Simulation summary

Q: What does r²SCAN give for a freestanding 0.88-nm-thick (110)-oriented thin film of copper (Fm-3m, cubic) (7 atomic layers, 300 K, current along [1-10], by projection on atomic spheres)?
A: The G_layer/G_total (ballistic, layer 7 from the top) is 14.2 %.

Q: What does scalar-relativistic CCSD(T) give for an isolated Co⁰–Ta⁰ atom pair (lowest electronic state found, spin-unrestricted) (remark: unlike r2SCAN's)?
A: The excess of α over β electrons at an interatomic distance of 1.2 Å is 2.

Task: estimate the r²SCAN result for an H atom (neighbours In at 1.91 Å (which has 4 O), In at 1.95 Å (5 O); nearest O at 2.53 and 2.54 Å) at an O vacancy holding one H (charge +1; as H on metal; the missing O was bonded to 3 In and 1 Ga; nearest metals In at 1.9 Å, In at 2.1 Å, Ga at 2.4 Å, In at 2.4 Å and Ga at 3.3 Å) in amorphous form of InGaZnO4 (remark: such values missed their lab check, which had only other elements; a learned potential made the glass; includes a lasting rearrangement of the glass).
Answer: quadrupolar coupling C_Q(²H) 0.057 MHz and η_Q 0.22

Task: estimate the r²SCAN with spin–orbit coupling + Boltzmann transport with a constant mean free path result for intermetallic Sr2Pt2Cd (Immm, orthorhombic) (r2SCAN structure, axes a < b < c) (remark: the same calculation in r2SCAN missed its lab check).
Answer: Hall carrier density at 295 K from the absolute value of the average Hall coefficient 4.34 ×10²² cm⁻³ and μ_Hall/ℓ (T = 295 K, MFP ℓ in nm) 0.857 cm² V⁻¹ s⁻¹

Q: What does RPBE//rev-vdW-DF2 give for SiH3Br/Mo(111) (remark: the same calculation in rev-vdW-DF2 missed its lab check on binding energies)?
A: The ΔG_ads (harmonic approximation, 200 °C, 10 Pa) is -0.14 eV, the ΔG_ads (harmonic approximation, 300 °C, 10 Pa) is 0.11 eV and the ΔG_ads (harmonic approximation, 400 °C, 10 Pa) is 0.34 eV.

Task: estimate the rev-vdW-DF2 on r²SCAN+rVV10 geometries result for one H2O molecule in OSG (SiCOH) with two methyl groups per three Si atoms (modeled as Si27C18O45H54) (at one cell's lowest site, centred 2.63 Å from the nearest atom of the undisturbed glass, closest contact H to O 2.05 Å) (remark: not checked against measurements; the glass is a bond-switching model).
Answer: incorporation energy E_inc (free-gas reference, negative means bound) -0.51 eV

Task: estimate the r²SCAN molecular dynamics result for the recoil ejection of Al from the surface of (110) face of RuAl with no adsorbed species (kick along the outward normal to the Al atom, which has 6 Al-Ru and 4 Al-Al bonds to the surface and lies 0.01 Å below the highest atom, 1.00 nm² cell at 0 K) (remark: not checked against measurements; r2SCAN probably overstates the slab's magnetism).
Answer: outward kinetic energy of escaped aluminum (estimated, 7.821 eV recoil) 0.65 eV and outward kinetic energy of escaped aluminum (estimated, 10.3 eV recoil) 3.11 eV

Task: estimate the HSE06 (relaxed in HSE06) + transition-state theory with r²SCAN prefactors result for hydrogen interstitial (H_i) in amorphous In-Ga oxide with In:Ga = 3:1 (180-atom sample no. 8) (remark: a learned potential made the glass; the activation energy is too high, to judge by measurements).
Answer: log₁₀(D / cm² s⁻¹) in charge state +1 at 100 °C -21.6, log₁₀(D / cm² s⁻¹) in charge state +1 at 200 °C -17.4, log₁₀(D / cm² s⁻¹) in charge state +1 at 300 °C -14.6 and log₁₀(D / cm² s⁻¹) in charge state +1 at 400 °C -12.7